fluorine at the Σ17 (410)[001] symmetric tilt boundary in face-centered cubic copper, one solute atom per 0.79 nm² / r2SCAN meta-GGA (remark: this method missed its lab check) / minimum segregation energy over all sites, relative to a substitutional site in bulk Cu (negative if bound) -1.17 eV